DFT results

Task: estimate the GGA-PBEsol result for a Si vacancy defect (VSi) in pentatitanium trisilicide (space group P6_3/mcm, hexagonal) (remark: the same calculation in r2SCAN missed its lab check on diffusion in compounds).
Answer: c-axis migration barrier 2.19 eV and Q∥c (formation plus migration), stoichiometric crystal at 300 °C 4.35 eV

Task: estimate the HSE result for H_i migration in ZB gallium monoarsenide (path: the lowest for long-range travel, charge +1).
Answer: migration barrier 0.72 eV

Task: estimate the r²SCAN result for N_i migration in monoclinic zirconium oxide (path: the lowest for long-range travel within one plane, charge +3) (remark: not checked against measurements).
Answer: migration barrier 1.93 eV, pressure derivative of the migration barrier, dE_m/dP 4.8 Å3, strain derivative of the migration barrier for biaxial strain in the (001) plane (tensile positive) -83 meV/% and slope of the hopping barrier versus tensile strain for uniaxial loading along [100] -21 meV/%

Q: What does RPBE on r²SCAN geometries give for vacancy-assisted Si migration in niobium subnitride (space group P-31m, trigonal) (replacing niobium, with a niobium-site vacancy as its partner) (remark: not checked against measurements; activation energies built on it missed their lab check)?
A: The migration barrier in all three dimensions is 3.01 eV and the energy of the highest solute–vacancy exchange transition state above the lowest-energy solute–vacancy pair is 2.86 eV.

Q: What does RPBE give for interstitial Si in ZrSi (space group Cmcm) (remark: the same calculation in r2SCAN missed its lab check on diffusion in compounds)?
A: The a-axis diffusion barrier is 1.37 eV, the activation energy for diffusion along a (formation + migration), stoichiometric crystal at 300 °C is 5.72 eV, the c-axis migration barrier is 1.84 eV and the Q∥c (formation plus migration), stoichiometric crystal at 300 °C is 6.18 eV.

Q: What does GGA-PBEsol give for Si_ad on Si-terminated C49-TiSi2(110) (surface atoms displaced to the lowest-energy structure found in the as-cut cell) (remark: the same calculation in r2SCAN missed its lab check on pure metals' adatoms; its lowest form is 2 × Si vacancy plus 3 × Si adatom; a lower path may exist; a lower form of the defect may exist; may not be converged with the cell's size; uses lower magnetic states in which it wasn't relaxed; another, rearranged cut of this plane is lower; this form of the face wouldn't be stable in equilibrium)?
A: The E_m⊥, migration barrier perpendicular to the [001] direction is 2.58 eV, the hopping barrier across [001] measured from the deepest metastable state on the hop path is 2.19 eV and the E_saddle (⊥ [001], relative to the unreconstructed defect) is 1.83 eV.

Q: What does r²SCAN give for interstitial Al (Al_i) in Al2Sc (space group Fd-3m, cubic) (remark: this method missed its lab check on diffusion in compounds; a lower path may exist)?
A: The migration barrier is 0.22 eV, the sum of defect formation energy and migration barrier, stoichiometric crystal at 300 °C is 4.17 eV and the activation energy for migration, measured from the lowest-lying metastable configuration on the path is 0.07 eV.

Task: estimate the RPBE result for diffusion of the Si vacancy along the (211) twin boundary in C11b MoSi2 (remark: not checked against measurements).
Answer: diffusion barrier along [1-20] 0.79 eV, diffusion barrier along [21-5] 0.79 eV, minimum migration barrier over directions, relative to the bulk value 0.26 eV and migration barrier in the easiest direction minus the bulk's, plus the segregation energy -0.91 eV

Q: What does GGA-PBEsol give for O-vacancy-assisted migration of O-site C in monoclinic gallia (path: the lowest for long-range travel along one line, charge 0) (remark: not checked against measurements)?
A: The migration barrier is 2.57 eV.

Q: What does r²SCAN give for N_i migration in body-centered cubic elemental tantalum (path: the lowest for long-range travel)?
A: The migration barrier is 1.56 eV.

Task: estimate the GGA-PBEsol result for the self-adatom on the (311) surface of face-centered cubic iridium (unreconstructed) (remark: the same calculation in r2SCAN missed its lab check).
Answer: diffusion barrier E_m along [0-11] 1.01 eV, Q (E_form + E_mig, diffusion ∥ [0-11]) 1.61 eV, E_m⊥, migration barrier perpendicular to the [0-11] direction 1.82 eV and activation energy Q for diffusion across the [0-11] direction, including formation and migration 2.42 eV

Task: estimate the optB86b-vdW on r²SCAN geometries result for vacancy-assisted Zn migration in tantalum(IV) carbide (space group Fm-3m, cubic) (replacing carbon, with a carbon-site vacancy as its partner) (remark: not checked against measurements; activation energies built on it missed their lab check).
Answer: migration barrier in all three dimensions 3.13 eV and energy of the highest solute–vacancy exchange transition state above the lowest-energy solute–vacancy pair 3.13 eV

Q: What does GGA-PBEsol give for diffusion of the N self-interstitial along the (11-22) twin boundary in WC-type TaN (remark: not checked against measurements)?
A: The diffusion barrier along [1-100] is 1.76 eV, the diffusion barrier along [11-2-3] is 0.34 eV, the minimum migration barrier over directions, relative to the bulk value is -1.88 eV and the migration barrier in the easiest direction minus the bulk's, plus the segregation energy is -7.18 eV.

Task: estimate the RPBE on r²SCAN geometries result for vacancy-assisted Ti migration in tungsten silicide (space group I4/mmm, tetragonal) (replacing tungsten, with a tungsten-site vacancy as its partner) (remark: not checked against measurements; an upper bound; activation energies built on it missed their lab check).
Answer: barrier to migration parallel to the (001) plane 6.38 eV and energy of the highest solute–vacancy exchange transition state above the lowest-energy solute–vacancy pair 4.90 eV

Task: estimate the PBEsol on r²SCAN geometries result for Nb migration by the vacancy mechanism in NbC (space group Fm-3m) (self-diffusion) (remark: not checked against measurements; the ideal crystal is unstable in this method; activation energies built on it missed their lab check).
Answer: migration barrier in all three dimensions 5.29 eV

Task: estimate the GGA-PBEsol result for Ir–vacancy pair on the Al sublattice in AlIr (space group Pm-3m, cubic) (remark: the same calculation in r2SCAN missed its lab check on diffusion in compounds).
Answer: migration barrier 1.76 eV